DFT results

PBE+U predicts that Gd3Pd4Si4 in Immm has a volume of 18.4 Å³/atom.

PBEsol predicts that MgSn6O7 in C2/m, #12 (on the lattice of MgZn6O7) has a density of states within about 0.4 eV of the Fermi level of 0.242 states/eV per atom.

r²SCAN predicts that indium(II) telluride in I4/mcm, #140 (remark: without LO-TO splitting) has a highest zone-center phonon frequency of 187 cm-1.

LDA gives Li5CuCl6 in C2/m, #12 a formation energy of -1.75 eV/atom.

PBEsol gives CoAgCu2 in Pmm2 (+1.6% uniaxial strain along [001]) a lattice constant a of 2.549 Å, a lattice constant b of 4.210 Å, a lattice constant c of 4.708 Å, a density of 9.661 g/cm³, a mean distance to the nearest neighbour of 2.526 Å and a shortest distance from Co to its first shell of neighbours of 2.529 Å.

HSE06@PBE predicts that a two-dimensional crystal of WMoSe4 has an electron affinity of 3.35 eV.

PBE predicts that CoAl2O4 in Fd-3m has a volume of 9.7 Å³/atom.

PBEsol predicts that sodium iron trifluoride in Cmcm, #63 has a net magnetic moment of 0.80 μB/atom.

PET-OMat-S (machine-learned potential) predicts that RuCoIr in I4mm, #107 has an elastic constant C44 of 212.1 GPa, a Poisson's ratio (Hill average) of 0.220, a longitudinal speed of sound in a polycrystal of 5.631 km/s, a transverse speed of sound in a polycrystal of 3.376 km/s and an elastic Debye temperature of 472.3 K.

PBEsol gives Ca3ReH7 in P63/mmc, #194 a mean electron effective mass of 0.92 m_e.

GLLB-SC gives γ-tritin tetranitride (at 12 GPa) (remark: doubtful) a hole mass (harmonic mean over directions) of 1.385 m_e.

PBEsol predicts that Pb3C2Ge in P3m1, #156 (at 3 GPa) has a density of states within about 0.4 eV of the Fermi level of 0.238 states/eV per atom.

HSE06 gives a two-dimensional crystal of vanadium(III) oxide bromide a largest spin moment on one atom of 1.517 μB.

PET-OMat-S (machine-learned potential) predicts that LiAuB2C2 in P-3m1, #164 has a lowest optical phonon at the zone centre (negative if imaginary) of 30.55 cm⁻¹.

PBE predicts that BaFe2HfO6 in R3, #146 (-1% biaxial strain in the (10-10) plane) has a volume of 12.5 Å³/atom.

PBEsol gives Ta5MoC6 in C2/m (+5.4% shear strain between [010] and [001]) a density of states within about 0.4 eV of the Fermi level of 0.347 states/eV per atom, an energy relative to the unstrained cell of 22.06 meV/atom and a shear stress of 12.01 GPa.